Crystal  Space group  System  Method  Remark  Surface energy γ [J/m²]
(11-1)-oriented Mo5Nb5Si6 surface  Cm, No. 8  -  r²SCAN  -  2.26
(110)-oriented Sn3Ti2 surface  Cmce, No. 64  -  r²SCAN  -  1.11
(010)-oriented Al2SiTe surface  Pna21, No. 33  -  r²SCAN  -  0.65
(10-11)-oriented Mg2LiIO6 surface  R3, No. 146  -  r²SCAN  -  1.04
(101)-oriented T′-lanthanum cuprate surface  -  -  r²SCAN  may be polar  1.00
(0001)-oriented Ge4As2Te7 surface  R-3m, No. 166  -  r2SCAN+D4  -  0.13
(100)-oriented LaCa2GeN surface  P4/mmm, No. 123  -  r²SCAN  -  0.96
(100)-oriented GaBi25O39 surface  P1, No. 1  -  r²SCAN  -  0.53
(211)-oriented Cr8Fe3MgO16 surface  P-4m2, No. 115  -  r²SCAN  may be polar  1.66
(-131)-oriented Cd8Mg15CaTe8Se16 surface  P1, No. 1  -  r²SCAN  -  0.38
(114)-oriented MoNb3 surface  P4/mmm, No. 123  -  r²SCAN  -  2.75
Zn2Sn2Sb3P  C2  (100) surface  r²SCAN  -  0.57
(001)-oriented MoNi7O16 surface  P-1, No. 2  -  r²SCAN  -  0.00
(116)-oriented Fe2LuSi2 surface  I4/mmm, No. 139  -  r²SCAN  -  1.89
(112)-oriented In2Zn5Te8 surface  I-4m2, No. 119  -  r2SCAN+rVV10  -  0.41
(101)-oriented In2BeSe4 surface  I-4, No. 82  -  r2SCAN+rVV10  may be polar  0.59
(010)-oriented AuSi15C16 surface  Cm, No. 8  -  r²SCAN  -  2.47
Zr5Ga3C  P63/mcm  (0001) surface  r²SCAN  -  1.94
(1-10)-oriented MoTi7Ca32N32 surface  P1, No. 1  -  r²SCAN  perhaps lowered by a distortion  0.92
C2SO4F4  P21/c  (100) surface  r2SCAN+rVV10  -  0.08
(11-1)-oriented Y3GeN2 surface  C2/m, No. 12  -  r²SCAN  -  1.20
(111)-oriented Zn16Hg8Mg8OS31 surface  Cm, No. 8  -  r²SCAN  -  0.48
(001)-oriented Cd12RhAs23 surface  P1, No. 1  -  r2SCAN+rVV10  -  0.65
(001)-oriented delta-yttrium(III) sulfide surface  -  -  r²SCAN  -  0.63